{"formula": "free-standing (001) slab of antipolar orthorhombic (Pbca) Hf0.5Zr0.5O2 with 6 cation layers", "case": "indexed with a = 10.0 Å, b = 5.2 Å, c = 5.1 Å, alternating Hf/Zr planes, -1.5% in-plane biaxial strain, unpassivated", "xc": "r²SCAN+rVV10", "remark": "this method missed its lab check", "change from the bulk in the spacing between cation layers 1 and 2 (counted from the surface, mean of both faces) [%]": -9.5, "change from the bulk in the spacing between cation layers 2 and 3 (counted from the surface, mean of both faces) [%]": 1.9, "change from the bulk in the spacing between cation layers 3 and 4 (counted from the surface, mean of both faces) [%]": 0.1}
{"formula": "polar o-phase (Pca21) ZrO2 (011) film with 8 layers of metal ions and vacuum on both sides", "case": "c as the polar axis, O exchanged for F on the negative surface and F⁻ adsorbed on the positive surface, 3 of each per 1×2 cell of area 76 Å²", "xc": "r²SCAN+rVV10", "remark": "not checked against measurements; it may have no barrier to the lower form; only metastable", "change from the bulk in the spacing between cation layers 1 and 2 (counted from the polarization's positive face) [%]": -18.3, "change from the bulk in the spacing between cation layers 2 and 3 (counted from the polarization's positive face) [%]": 5.7, "change from the bulk in the spacing between cation layers 3 and 4 (counted from the polarization's positive face) [%]": -4.2, "change from the bulk in the spacing between cation layers 4 and 5 (counted from the polarization's positive face) [%]": -0.7, "change from the bulk in the spacing between cation layers 5 and 6 (counted from the polarization's positive face) [%]": -0.3, "change from the bulk in the spacing between cation layers 6 and 7 (counted from the polarization's positive face) [%]": 1.7}
{"formula": "a free-standing (011) film of 8 cation layers cut from polar orthorhombic (Pca21) HfO2", "case": "polar axis c, with 1 HF taken up on each face per 37 Å² cell", "xc": "r²SCAN+rVV10", "remark": "not checked against measurements; it may have no barrier to the lower form; only metastable", "change from the bulk in the spacing between cation layers 1 and 2 (counted from the polarization's positive face) [%]": -17.4, "change from the bulk in the spacing between cation layers 2 and 3 (counted from the polarization's positive face) [%]": 10.0, "change from the bulk in the spacing between cation layers 3 and 4 (counted from the polarization's positive face) [%]": -2.9, "change from the bulk in the spacing between cation layers 4 and 5 (counted from the polarization's positive face) [%]": 4.9, "change from the bulk in the spacing between cation layers 5 and 6 (counted from the polarization's positive face) [%]": -4.2, "change from the bulk in the spacing between cation layers 6 and 7 (counted from the polarization's positive face) [%]": 7.2}